DFT results

an interstitial N2 molecule in amorphous InGaZnO4 of low density (5.24 g/cm³), Fermi level at the conduction band minimum, against N2 gas by HSE06 (relaxed in HSE06) (remark: a learned potential made the glass; not checked against measurements; without dispersion) -> standard deviation over sites beside voids of the formation energy (charge 0) 0.16 eV
amorphous HfO2 with 6.7 OH per nm², reaction [C6H6N]* + HfCp2Me2 → Me* + [C6H6N]Hf(C5H5)2Me (HfCp2Me2 = bis(cyclopentadienyl)dimethylhafnium) at a full inhibitor layer of aniline (bound by aniline + OH* → C6H6N* + H2O; 4.2 per nm²), 1.19 nm² cell, gas at 10 Pa by transition-state theory on ωB97M-V//r2SCAN+rVV10 (remark: not checked against measurements; one patch of a glass that a learned potential made; with estimated vibrations) -> Arrhenius activation energy of the reaction from the adsorbed state (250 °C) 2.00 eV, log10 of the rate constant of the reaction from the adsorbed state in s⁻¹ (250 °C) -8.0, log10 of the reverse rate constant in s⁻¹ (250 °C) -5.1, Arrhenius activation energy of desorption of the gaseous product (250 °C) 1.06 eV, log10 of the rate constant of desorption of the gaseous product in s⁻¹ (250 °C) 9.5, log10 of the reaction probability per collision (250 °C) -19.1
uncovered (111) face of copper, O atom (bonded to H and C; donating an H bond to O) of intact adsorbed acetylacetone (enol), at a coverage of 1.14/nm² by r2SCAN ΔSCF on r2SCAN+rVV10 geometries (remark: its lab check passed, but had no case like this) -> core-level O 1s binding energy (from the Fermi level, calibrated to one measured line) 532.95 eV
an isolated pair of neutral Co and Tl atoms, lowest electronic state found, relative to the separate atoms by scalar-relativistic Hartree-Fock (remark: not checked against measurements) -> interaction energy (0.8 Å apart) 473.5 eV, interaction energy (0.9 Å apart) 294.5 eV
gaseous RhOI⁻, quartet, anion of: iodooxorhodium by ωB97X-D3(BJ) -> Rh-O distance 1.738 Å, Rh-I distance 2.671 Å, I-Rh-O angle 180 degrees
reaction Ru(C2H5)(Cp)* → Ru(Cp)* + C2H5* on Ru(10-11) by harmonic transition-state theory on RPBE//rev-vdW-DF2 (remark: the barrier may be far too high, as the path may not begin at the reactant's lowest pose) -> log10 of the forward rate constant in s⁻¹ (200 °C) 8.9, log10 of the forward rate constant in s⁻¹ (300 °C) 9.6, log10 of the forward rate constant in s⁻¹ (400 °C) 10.1, log10 of the backward rate constant in s⁻¹ (300 °C, per site at unit coverages) 1.2
PbTa3S6 in P6_3/mcm, r²SCAN geometry by DFT-r2SCAN -> product ρλ of resistivity and mean free path (constant mean free path, along a) 26.4 ×10⁻¹⁶ Ω m², product ρλ of resistivity and mean free path (constant mean free path, along c) 434 ×10⁻¹⁶ Ω m², product ρλ of resistivity and mean free path (constant mean free path, from the conductivity's mean over directions) 38.5 ×10⁻¹⁶ Ω m²
hcp Pb in P6_3/mmc, r²SCAN geometry by HSE06 + Boltzmann transport with a constant mean free path (remark: not checked against measurements) -> transverse orbital magnetoresistance Δρ/ρ (averaged over three axes, with field times mean free path at 100 T nm) 1.5 %, transverse orbital magnetoresistance Δρ/ρ (averaged over three axes, with field times mean free path at 1000 T nm) 28 %, longitudinal orbital magnetoresistance Δρ/ρ (averaged over three axes, with field times mean free path at 100 T nm) 0.81 %, longitudinal orbital magnetoresistance Δρ/ρ (averaged over three axes, with field times mean free path at 1000 T nm) 13 %
gaseous MgC11H21NO3 in the saturated vapor over solid Mg2(dmamp)2(acac)2, molecular solid, space group: P-1, formula units per primitive cell: 1 by r2SCAN+rVV10//rev-vdW-DF2 (remark: the same calculation in rev-vdW-DF2 missed its lab check on differences between like compounds; melting and decomposition are ignored) -> mole fraction (at the temperature where the vapor pressure is 1 Torr) 8.6e-08
amorphous Si3N4 with 4.3 NH2 and 4.3 NH per nm², reaction Mo(CO)6 → MoC6O6(NH2)* (in which the surface's Si-N bond parts, with what it took from the surface in brackets) at a full inhibitor layer of benzenethiol (bound by PhSH + NH2* → C6H5S* + NH3; 3.4 per nm²), 1.16 nm² cell by r2SCAN+rVV10 (remark: not checked against measurements; its edge-sharing tetrahedra may be unusually reactive; one patch of a glass that a learned potential made; the slab has a lower form) -> transition-state energy (relative to the separated reactants) 2.46 eV, activation barrier (from the adsorbed state) 2.93 eV, shift of the transition-state energy by the inhibitor (inhibited less uninhibited surface, each at its best site) 1.46 eV, reaction energy (from the separated reactants to the adsorbed products) 0.72 eV
the reaction Mo((CH3)3CN)2(N(CH3)2)2* → Mo(CH3C(CH2)(CH3)N)((CH3)3CN)(N(CH3)2)2* + H* on Mo(110) precovered with 4.6 O per nm², 1.75 nm² cell by harmonic transition-state theory on RPBE//rev-vdW-DF2 (remark: may be too fast, as any rise to the separated fragments isn't counted) -> log10 of the reaction probability per collision from the gas (300 °C, if the layer doesn't block it) -26.4
amorphous 1:1:2 indium-gallium-zinc oxide, O atom (bonded to 1 In and 3 Zn; 3.91 Å from the defect) at interstitial H (charge -1; as H on metal; nearest metals Ga at 1.6 Å, Zn at 2.1 Å, Ga at 2.6 Å, Zn at 2.7 Å and Ga at 3.1 Å) by HSE06 on r2SCAN geometries (remark: such values missed their lab check; a learned potential made the glass; usually not the lowest form at this charge) -> quadrupole coupling C_Q of ¹⁷O 2.41 MHz
clean InP(001)-(2×4) with surface heterodimers, reaction Sb(CH3)3(g) → Sb(CH3)2* + CH3* (dissociative adsorption; Sb(CH3)2 goes to the In atom and CH3 to the P atom) at the two atoms of one dimer (bare In and bare P), 2.77 nm² simulation cell by transition-state theory on r2SCAN+rVV10 (remark: this method missed its lab check on barriers) -> log10 of the rate of crossing the barrier in s⁻¹ (from the gas at 1 Torr, per free site, 400 °C) -11.3, log10 of the rate of crossing the barrier in s⁻¹ (from the gas at 1 Torr, per free site, 550 °C) -8.8, log10 of the rate of crossing the barrier in s⁻¹ (from the gas at 1 Torr, per free site, 700 °C) -7.1, log10 of the rate constant of crossing the barrier in s⁻¹ (from the adsorbed state, 400 °C) -5.4, log10 of the rate constant of crossing the barrier in s⁻¹ (from the adsorbed state, 550 °C) -2.0, log10 of the rate constant of crossing the barrier in s⁻¹ (from the adsorbed state, 700 °C) 0.3
CF2 adsorption complex on an amorphous SiO2 surface carrying Si-CH3 groups (4.1 groups/nm²), molecularly adsorbed at 0.69 per nm² by RPBE-D3//r2SCAN+rVV10 (remark: not checked against measurements; one small patch, and a learned potential made the glass; at best metastable, as a reacted form is lower in r2SCAN+rVV10) -> adsorption energy (negative if bound) -0.17 eV
clean C54-TiSi2(001) slab, surface Si atom (bonded to 3 Si and 4 Ti, and to C of the adsorbate; 0.1 Å above the adsorbate-free surface's top heavy atom) beside intact adsorbed acetone, at a coverage of 0.64/nm² by r2SCAN ΔSCF on r2SCAN+rVV10 geometries (remark: its lab check passed, but had no case like this; the thin slab distorts; the surface is metastable, as it has a lower form) -> core-level Si 2p3/2 binding energy (from the Fermi level, calibrated to one measured line) 99.25 eV, core-level Si 2p3/2 binding-energy shift (relative to the substrate's own line) 0.27 eV, initial-state part of the Si 2p3/2 shift (relative to the substrate's own line) 0.23 eV, final-state (screening) part of the Si 2p3/2 shift (relative to the substrate's own line) 0.04 eV
non-crystalline In-Zn oxide of metal composition In:Zn = 1:1, O atom (bonded to 3 In; to 3 In and 1 Zn without the defect; 2.99 Å from the defect) at an O vacancy (charge 0; the missing O was bonded to 2 In and 1 Zn; nearest metals Zn at 1.7 Å, In at 1.7 Å, In at 2.1 Å, In at 3.2 Å and In at 3.4 Å) by DFT-r2SCAN (remark: such values missed their lab check; a learned potential made the glass) -> quadrupole coupling C_Q of ¹⁷O 4.79 MHz, field-gradient asymmetry η 0.53
reaction Mo((CH3)3CN)(N(CH3)2)* → Mo(N(CH3)2)* + (CH3)3CN* on Si-terminated Mo5Si3(110) by rev-vdW-DF2 (remark: this method puts whole depositions too far uphill; a ligand is bound by another atom than usual) -> reaction energy (each species adsorbed separately) -0.04 eV
Cu2O(100) with 5.6 bridging OH per 100 Å² (model for the native oxide on copper), reaction OH* + Hacac → acac* + H2O (Hacac = acetylacetone (enol)), 1.43 nm² periodic slab model by HSE06-D3(BJ)//r2SCAN+rVV10 (remark: r2SCAN+rVV10 missed its lab check on barriers) -> activation barrier (from the adsorbed state) 1.03 eV, transition-state energy (relative to the separated reactants) 0.12 eV
a free-standing (101) film of 8 cation layers cut from polar orthorhombic (Pca21) ZrO2, polar axis c, with 1 × (O replaced by N on the positive face and H⁺ added on the negative face) per 37 Å² cell by r2SCAN+rVV10 (remark: not checked against measurements; sensitive to the arrangement of H) -> vacuum level at the polarization's positive face minus that at its negative face 0.44 eV, change in ionisation energy from the bare film (from the bulk band edge, mean of both faces) -0.54 eV
HfZrO4 in Pc, N_O defect, polar orthorhombic polymorph, (001) planes occupied alternately by hafnium and zirconium, defect of net charge -1 at the oxygen position 2.12 to 2.24 Å from 2 Hf and 2.15 to 2.26 Å from 2 Zr by DFT-r2SCAN (remark: such values missed their lab check, which had only other elements) -> initial-state Zr 3d binding-energy shift from the perfect crystal (one atom 2.1 Å from the defect's centre) -0.56 eV, initial-state Zr 3d binding-energy shift from the perfect crystal (one atom 2.2 Å from the defect's centre) -0.42 eV
amorphous 2:3:1 indium-gallium-zinc oxide, O atom (bonded to 3 In; 3.50 Å from the defect) at an O vacancy (charge 0; the missing O was bonded to 1 In and 3 Ga; nearest metals In at 1.8 Å, Ga at 2.0 Å, Ga at 2.3 Å, Ga at 2.3 Å and Zn at 3.5 Å) by DFT-r2SCAN (remark: not checked against measurements; a learned potential made the glass; with the core hole its sign may differ) -> initial-state O 1s binding-energy shift (relative to its element's mean in the defect-free film) -0.48 eV, initial-state O 1s binding-energy shift (relative to the same atom without the defect) -0.04 eV
the reactant complex of the gas-phase oxidative addition RhCl(PF3) + H2 → RhH2Cl(PF3), triplet by PW6B95-D3(BJ)//ωB97X-D3(BJ) (remark: not checked against measurements) -> enthalpy at 298 K relative to the separated reactants -13.9 kJ/mol
F-43m SiGe host with gallium incorporated at 3.7% of the silicon lattice positions (8.7×10²⁰ cm⁻³), periodically doped ordered alloy, neutral impurities, r2SCAN cell parameters from before doping, excluding SOC by TASK on r2SCAN geometries (remark: not checked against measurements) -> Fermi level below the valence band edge (undoped host with as many holes in jellium) 0.364 eV
Br/Si(100), coverage 10.2 Br nm⁻², adsorbed on the clean p(2×2) buckled-dimer reconstruction, removal of one surface atom as SiBr4(g), in-plane supercell area: 1.18 nm2 by r2SCAN+rVV10 (remark: not checked against measurements; a rebuilt layer, which a real surface needn't reach; an upper bound) -> removal energy (at the easiest site found, with any ligands taken from the surface) 1.42 eV
amorphous In-Ga-Zn oxide (In:Ga:Zn = 1:3:2), Zn atom (bonded to 4 O; 2.94 Å from the defect) at an O vacancy holding two H (charge +2; as one H on metal and a hydroxyl; the missing O was bonded to 1 In, 1 Ga and 2 Zn; nearest metals Ga at 1.7 Å, Zn at 2.1 Å, Zn at 2.3 Å, In at 2.8 Å and Ga at 3.5 Å) by DFT-r2SCAN (remark: such values missed their lab check; a learned potential made the glass) -> quadrupole coupling C_Q of ⁶⁷Zn 18.5 MHz, field-gradient asymmetry η 0.77
aqueous cleavage of the Si-O bond of SiF3-OB(OH)3⁻ (a cluster model of borosilicate glass) by water (helped by H3PO4), 3 additional explicit waters, etchant concentration 1 mol/L, associative mechanism, alternative to the lowest-energy path located by ωB97M-V/SMD//B3LYP-D4 (remark: this method missed its lab check; rough, as a constrained structure stands in for a saddle) -> Gibbs energy barrier at 25 °C (largest rise from the reactants or any minimum reached first) 34.0 kJ/mol
the intermediate in the aqueous cleavage of the Ge-F bond of [GeF4-F]⁻ by water (helped by HF), 3 further explicit waters, etchant at 1 mol/L, associative path; at this point: adduct by B3LYP-D4/C-PCM -> Ge-F distance (bond to the leaving group) 1.850 Å, Ge-O distance (new bond) 1.970 Å, angle between the new bond and the bond to the leaving group 89 degrees
MgO in Fm-3m, under (110)[001] shear, all other stress components relaxed by DFT-r2SCAN (remark: past the first instability in r2SCAN) -> true shear stress (at 31.5% shear strain) 44.6 GPa, true shear stress (at 33.8% shear strain) 45.2 GPa, true shear stress (at 35% shear strain) 45.1 GPa, true shear stress (at 36.8% shear strain) 43.8 GPa, true shear stress (at 38.5% shear strain) 40.0 GPa
SiH3* on Si-terminated tetragonal MoSi2(112) with O* preadsorbed at 12.1 nm⁻², periodic surface cell of 1.24 square nanometres by optB88-vdW//rev-vdW-DF2 (remark: the same calculation in rev-vdW-DF2 missed its lab check on clean surfaces; the surface itself rearranges; the layer has a lower arrangement that the search missed; may include a further rebuilding of the surface) -> formation energy (against SiH4(g) and H2(g)) -0.03 eV, change in adsorption energy from the clean surface (positive if weaker) 0.77 eV
porous organosilicate glass (SiCOH) with two methyl groups to three Si (modelled as Si27C18O45H54), one Cl2 molecule, at one cell's bottleneck, centred 2.77 Å from the nearest atom of the undisturbed glass, closest contact Cl to H 2.62 Å by transition-state theory on r2SCAN+rVV10 (remark: not checked against measurements; the glass is a bond-switching model; may hold only below about 10^4 Pa; for the intact gas, which may also react with the glass; a lower path may be missing; the top is approximate, as no saddle converged; uncertain by an order of magnitude or more; a real film may be far more permeable) -> log10 of the permeability in mol/(m s Pa) (that cell's, dilute gas, 25 °C) -11.0
HfAl in Cmcm, Hf–vacancy pair on the Al sublattice by DFT-PBEsol (remark: the same calculation in r2SCAN missed its lab check on diffusion in compounds; a lower path may exist) -> migration barrier (along b) 2.15 eV, activation energy of diffusion, formation plus migration (along b, stoichiometric crystal at 300 °C) 5.26 eV
amorphous 1:1:4 indium-gallium-zinc oxide, In atom (bonded to 5 O and 1 H; to 5 O without the defect; 2.21 Å from the defect) at an O vacancy holding one H (charge -1; as H on metal; the missing O was bonded to 1 In, 1 Ga and 1 Zn; nearest metals Ga at 2.0 Å, In at 2.1 Å, Zn at 2.4 Å, In at 3.2 Å and Zn at 3.5 Å) by HSE06 on r2SCAN geometries (remark: such values missed their lab check, which had only other elements; a learned potential made the glass; it may ionize in a larger cell; metals trap two of the electrons, and in HSE06 such forms are almost never as stable as charge +1) -> quadrupole coupling C_Q of ¹¹⁵In -279 MHz